Simulation summary

With rev-vdW-DF2, we obtain for NBN on the (10-15) surface of ruthenium a d(N_ads–Ru_surf), shortest of 1.99 Å, a d(B_ads–Ru_surf), shortest of 2.21 Å and a N–B bond length in the adsorbate of 1.41 Å.